DFT results

Ir (Fm-3m, No. 225), stretched along [111] with all other stress components relaxed to a constant 8 GPa hydrostatic pressure, stress and strain in excess of their hydrostatic values by r2SCAN (remark: past the first instability in r2SCAN) -> lowest phonon frequency at 10% tensile strain (small-supercell wavevectors, translational modes excluded, negative if imaginary) -1.66 THz, lowest phonon frequency at 15% tensile strain (small-supercell wavevectors, translational modes excluded, negative if imaginary) -3.20 THz
N dangling bond (backed by two Si and one Ga) near the interface of Si3N4 on the polar faces of GaN, interface 1, GaN (0001) (Ga face)/amorphous Si3N4, d = 1.4 Å into the Si3N4 by r2SCAN (remark: one site in one model; shallow levels aren't counted) -> charge state stable throughout the band gap of GaN -1 e
initially bare InP(110), after adsorbing 6.1 HF per nm², removal of one surface atom as InF3(g), 1.47 nm² cell by r2SCAN+rVV10 (remark: not checked against measurements; an upper bound) -> energy of removal at the most favourable site found, using surface ligands where any are needed 4.84 eV
Ca-Hf co-doped wurtzite GaN with 25% Ca and 25% Hf on the cation sites, σ = 0, monodomain, single SQS configuration, Ga24Ca12Hf12N48 by HSE06 (remark: not checked against measurements) -> elastic modulus C11 219 GPa, elastic modulus C12 120 GPa, elastic modulus C13 107 GPa, elastic modulus C33 163 GPa, elastic modulus C44 66 GPa
B4 OZn, Se-on-O substitution, charge +2, atom: O with 1 Se at 1.94 Å and 3 Zn at 2.02 to 2.12 Å, 1.9 Å from the defect by r2SCAN ΔSCF (remark: such values missed their lab check) -> initial-state contribution to the O 1s core-level shift relative to the perfect crystal 2.37 eV
the aqueous half-reaction [MoO3Cl2(H2O)]²⁻ + H⁺ + e⁻ ⇌ [MoO2Cl2(OH)]²⁻ + H2O by r2SCAN-D4/SMD//B3LYP-D4 with no outer waters (remark: the same calculation in ωB97M-V/SMD missed its lab check; the method's mean absolute error on like measurements is 0.26 V) -> E° vs SHE -0.24 V
Rh(C2H5) adsorbed on the Al/Rh termination of RhAl(110) by optB88-vdW//rev-vdW-DF2 (remark: the same calculation in rev-vdW-DF2 missed its lab check) -> E_form (ref. Rh(s), CH4(g), H2(g)) 1.79 eV
clean InP(110), reaction Be (adatom) + In (top layer) → Be (top layer) + In (adatom) (an adatom's exchange into the top layer), 1.47 nm² cell by rev-vdW-DF2//r2SCAN+rVV10 (remark: not checked against measurements) -> E_rxn -1.43 eV
HF_ads → F_ads + H_ads on CoSi(100), Co/Si-terminated by optB88-vdW//rev-vdW-DF2 (remark: the same calculation in rev-vdW-DF2 missed its lab check) -> activation energy from the adsorbed reactant 0.50 eV, transition-state energy relative to the gas-phase reactant 0.22 eV
boron at the coherent Ir(111)//Ru(0001) interphase boundary, Γ = 1/0.77 atoms/nm², 1:1 interface supercell, twisted by 0°, Ru lattice strained 0.5% and 0.5% by RPBE (remark: the same calculation in r2SCAN missed its lab check; an idealized interface, with no sites tried inside the Ru; the conductor would break within itself first) -> Rice-Wang embrittlement energy per solute atom, signed negative for embrittlers and positive for cohesion enhancers, solute ending up on the Ir fracture surface -0.89 eV
AlTi (P4/mmm, No. 123), titanium atoms randomly occupying aluminum lattice sites, 2.9 defects per 100 lattice sites, i.e. 6% of the Al sublattice by PBEsol -> g(EF), electronic density of states per atom at the Fermi level 0.94 states/(eV atom)
gas-phase abstraction Ru(EtCp)(dmpd) + OH → Ru(CH3C(CH2)CHC(CH2)CH2)(EtCp) + H2O, dmpd: 2,4-dimethylpentadienyl by ωB97M-V//ωB97X-D3(BJ) -> κ_Eckart (highest TS, 100 °C) 1, κ_Eckart (highest TS, 200 °C) 1, κ_Eckart (highest TS, 300 °C) 1, κ_Eckart (highest TS, 400 °C) 1
interstitial O in amorphous Ga-Zn oxide (Ga:Zn = 1:5), at a site where it rests at charge 0 as a peroxide ion, with O bonded to Zn at 1.99 Å, Zn at 2.02 Å, and O bonded to Zn at 2.05 Å, Zn at 2.12 Å by HISS (remark: a learned potential made the glass; not checked against measurements, and a related check on crystals missed; one site in one model) -> (0/2−) thermodynamic transition level below the conduction band edge 1.67 eV, (0/2−) thermodynamic transition level above the valence band edge 1.72 eV
vitreous HfSiO4, reaction Hf-O + H2O → Hf-OH + H-O of one molecule with one Hf-O bond, attack at Hf in 6-fold O coordination, leaving O attached to 1 Si and 1 Hf with a bond angle of 103°, at one 2.01 Å bond selected for a low-energy TS by r2SCAN+rVV10 (remark: a learned potential made the glass; other bonds change too; the attacked bond doesn't fully break) -> change in zero-point energy from the isolated gas molecule and empty glass to the transition state 0.02 eV, change in zero-point energy on reaction (from the free molecule and the empty glass) 0.10 eV
the gas-phase dissociation ReMe⁺ → Re⁺ + CH3 by ωB97M-V//ωB97X-D3(BJ) (remark: not checked against measurements; unsure, as CCSD(T) disagrees) -> E_diss at 0 K 2.71 eV
single gas-phase pair of neutral Mg and V atoms, lowest-lying state found, measured from the free-atom dissociation limit by scalar-relativistic r2SCAN (remark: not checked against measurements) -> interaction potential at an internuclear distance of 0.15 Å 9673.7 eV, interaction potential at an internuclear distance of 0.2 Å 5524.6 eV, interaction potential at an internuclear distance of 0.25 Å 3471.8 eV, interaction potential at an internuclear distance of 0.3 Å 2360.1 eV, interaction potential at an internuclear distance of 0.35 Å 1657.3 eV, interaction potential at an internuclear distance of 0.4 Å 1154.3 eV
bare Cu(111), tricarbonyl(2,3-dimethylbutadiene)ruthenium adsorbed on a full inhibitor layer of pyridine (bound by pyridine → C5H4N* + ½ H2; 4.7 per nm²), less one molecule per cell,, 1.48 nm² cell, gas at 10 Pa by transition-state theory on rev-vdW-DF2//r2SCAN+rVV10 (remark: not checked against measurements; with estimated vibrations) -> lg θeq for molecular adsorption at 250 °C, with no reactions considered -8.0
Al(acac) adsorbed on Rh(211), acac: acetylacetonate by rev-vdW-DF2 -> adsorbate net charge from Bader charge analysis 0.85 e, ΔΦ upon adsorption (1 adsorbate per 1.07 nm²) -0.79 eV, highest-frequency harmonic mode of the adsorbate 3063 cm^-1
gas-phase dissociative ionization e⁻ + GeMe3(CH2Ph) → GeMe3 + CH2Ph⁺ + 2 e⁻ by PBE0-D3(BJ)//ωB97X-D3(BJ) (remark: not checked against measurements) -> 0 K thermochemical threshold energy 10.14 eV
amorphous mixed oxide of indium, gallium and zinc in the atomic proportions 5:1:3, O atom (bonded to 3 In and 1 Zn; 3.97 Å from the defect) at interstitial H (charge -1; as H on metal; nearest metals Zn at 1.7 Å, In at 1.9 Å, In at 2.9 Å, Zn at 3.1 Å and In at 3.5 Å) by HSE06 on r2SCAN geometries (remark: such values missed their lab check; a learned potential made the glass; usually not the lowest form at this charge; includes a lasting rearrangement of the glass) -> ¹⁷O C_Q 2.83 MHz
Cd solute at the (10-12)[1-210] symmetrical tilt grain boundary in hcp Ti, solute swapped for a Ti atom 2.0 Å from the plane of the boundary, one per 0.81 nm² of boundary area by r2SCAN (remark: this method missed its lab check; the host has moments that may be an artifact) -> ΔE_seg (bulk Ti substitutional reference, negative = exothermic segregation) -0.11 eV
bare (110) face of tungsten, bis(ethylcyclopentadienyl)ruthenium adsorbed, simulation cell cross-section 1.13 nm² by r2SCAN+rVV10 (remark: crowded by its periodic images; the adsorbed molecule has a nearly broken bond) -> shortest distance from the molecule's Ru to the surface's W 2.47 Å, shortest distance from the molecule's C to the surface's W 2.15 Å, maximum Ru-C bond elongation upon adsorption 53 %, Q_Bader(adsorbate) -2.19 e
polar orthorhombic (Pca21) ZrO2 with Ba on 3.12% of the cation sites and compensating vacancies on 1.56% of the O sites, (111) film at +2% biaxial strain, one quasi-random Zr31BaO63 cell, uniform polarization reversal with the polar and spacer layers swapping roles by r2SCAN (remark: not checked against measurements) -> polarisation switching barrier 36.7 meV per formula unit, relative energy of the reversed state (initial state = 0, dopants not redistributed) 16.7 meV per formula unit, half the switched polarization along c 41.3 μC/cm²
gaseous AuMe(PMe3) by PBE0-D3(BJ) -> μ 5.89 D, highest occupied molecular orbital eigenvalue, ε_HOMO -6.22 eV, calculated E_gap (HOMO-LUMO) 5.80 eV, vibrational zero-point energy 393.7 kJ mol⁻¹, standard entropy S° at 298 K 426 J/(mol K), harmonic frequency of the mode with the highest IR intensity 975 cm^-1
beta-Ga2O3, interstitial N atom, total magnetic moment 1 μB for q = 0 and 0 μB for q = -1, metastable configuration at q = -1 by r2SCAN (remark: a lower electronic state was found; such values missed their lab check) -> E(q = 0, Req of q = -1) − E(q = 0, Req of q = 0) 1.28 eV, Huang-Rhys parameter for charge state 0, from the relaxed geometry of charge state -1 39, ħΩ (charge 0, 0/-1 configuration coordinate) 28 meV, E(q = -1, Req of q = 0) − E(q = -1, Req of q = -1) 1.20 eV, Huang-Rhys parameter for charge state -1, from the relaxed geometry of charge state 0 31, ħΩ (charge -1, 0/-1 configuration coordinate) 33 meV
e + SbO(OH)2 → O + Sb(OH)2+ + 2e (dissociative ionization, gas phase) by B2GP-PLYP-D3(BJ)//ωB97X-D3(BJ) (remark: not checked against measurements) -> 0 K thermochemical threshold energy 10.50 eV
o-phase Hf0.5Zr0.5O2(100) on an amorphous Al2O3 layer, Hf atom (bonded to 6 O at 1.97 to 2.44 Å; 1.3 Å into the orthorhombic Hf0.5Zr0.5O2 from the interface) in a stack by HSE06 (remark: one small model of the interface; the alloy is an ordered stand-in) -> IAO atomic charge of hafnium in the electronic ground state 1.59 e
gas-phase reaction between SiCl4 and SiH2 yielding the insertion product SiH2ClSiCl3 by PW6B95-D3(BJ)//ωB97X-D3(BJ) (remark: the same calculation in ωB97M-V missed its lab check on activation energies) -> activation enthalpy at 298 K relative to the separated reactants on the singlet surface -19.7 kJ mol⁻¹
hydroxylated α-quartz SiO2(0001) (9.7 geminal silanols/nm²), etch step (*O)Si(OH)3 + H2O(g) → *OH + Si(OH)4(g) (H2O breaking the last Si-O back bond; once the site has reacted with 1 H2O), supercell cross-section 1.44 nm² by r2SCAN+rVV10 -> change in supercell dipole along the outward surface normal, from the pre-reaction surface to the post-reaction surface free of gaseous products 0.05 e Å
Al3Sc (Pm-3m, No. 221), freestanding (111) thin film (t = 1.89 nm), number of atomic layers N = 8 by RPBE on rescaled r2SCAN geometries (remark: not checked against measurements) -> energy per atom relative to the bulk crystal at 0 K 0.127 eV atom⁻¹, effective surface energy γ_eff at 0 K (excess energy per nominal area) 1.10 J/m^2
Ge (Fd-3m), in shear on (111) along [-1-12], other stresses relaxed by PBEsol (remark: the same calculation in r2SCAN missed its lab check; in r2SCAN an instability sets in before the peak) -> ideal shear strength (first maximum of the true stress) 7.72 GPa
sinoite (N2OSi2), O antisite on the N site, charge 0, spin 1/2, about C1 symmetry, nucleus: N with 3 Si at 1.71 to 1.75 Å, 1.75 Å from the atom with the most spin, mean of 2 alike by DD-PBE0 on HSE06 geometries (remark: this charge is never the stable one) -> ¹⁴N Fermi contact hyperfine constant 23.8 MHz, ¹⁴N anisotropic hyperfine constant b (A∥ = a + 2b) 2.99 MHz, quadrupolar coupling constant CQ for nitrogen-14 -2.17 MHz, local spin population from Voronoi analysis 0.061 electrons